Calculated properties

We ran r²SCAN with spin–orbit coupling on SnBiSbO6 (space group P-31c) and found that its valence spin splitting is 0.00 meV, its valence spin splitting coefficient α is 0.00 eV Å, its conduction spin splitting is 0.00 meV and its conduction spin splitting coefficient α is 0.00 eV Å.

We ran r²SCAN with spin–orbit coupling on BeLi2H4 (space group P21/c) and found that its valence spin splitting is 0.00 meV, its valence spin splitting coefficient α is 0.00 eV Å, its conduction spin splitting is 0.00 meV and its conduction spin splitting coefficient α is 0.00 eV Å.

When K3NaTe2 (space group Ibam) is calculated with r²SCAN with spin–orbit coupling, the valence spin splitting is 0.00 meV, the valence spin splitting coefficient α is 0.00 eV Å, the conduction spin splitting is 0.00 meV and the conduction spin splitting coefficient α is 0.00 eV Å.

We ran r²SCAN with spin–orbit coupling on Ag2BaBr4 (space group I-42d) and found that its valence spin splitting is 0.00 meV and its conduction spin splitting is 0.00 meV.

When Zn2AsPO7 (space group Cm) is calculated with r²SCAN with spin–orbit coupling, the valence spin splitting is 0.00 meV and the conduction spin splitting is 0.00 meV.

We ran r²SCAN with spin–orbit coupling on Sn6SiO8 (space group F-43m) and found that its valence spin splitting is 1 meV, its conduction spin splitting is 1 meV and its conduction spin splitting coefficient α is 0.07 eV Å.

When Ra2PbSe3 (space group Immm) is calculated with r²SCAN with spin–orbit coupling, the valence spin splitting is 0.00 meV, the valence spin splitting coefficient α is 0.00 eV Å, the conduction spin splitting is 0.00 meV and the conduction spin splitting coefficient α is 0.00 eV Å.

We ran r²SCAN with spin–orbit coupling on KH3Se2O6 (space group P21/c) and found that its valence spin splitting is 0.00 meV, its valence spin splitting coefficient α is 0.00 eV Å, its conduction spin splitting is 0.00 meV and its conduction spin splitting coefficient α is 0.00 eV Å.

When C8H8OS2 (space group P-1) is calculated with r²SCAN with spin–orbit coupling, the valence spin splitting is 0.00 meV, the valence spin splitting coefficient α is 0.00 eV Å, the conduction spin splitting is 0.00 meV and the conduction spin splitting coefficient α is 0.00 eV Å.

When C10H16Cl6 (space group C2/c) is calculated with r²SCAN with spin–orbit coupling, the valence spin splitting is 0.00 meV, the valence spin splitting coefficient α is 0.00 eV Å, the conduction spin splitting is 0.00 meV and the conduction spin splitting coefficient α is 0.00 eV Å.

We ran r²SCAN with spin–orbit coupling on C24H23NO5S (space group P1) and found that its valence spin splitting is 0.00 meV and its conduction spin splitting is 0.00 meV.

We ran r²SCAN with spin–orbit coupling on FrTl5Br6 (space group C2/m) and found that its valence spin splitting is 0.00 meV, its valence spin splitting coefficient α is 0.00 eV Å, its conduction spin splitting is 0.00 meV and its conduction spin splitting coefficient α is 0.00 eV Å.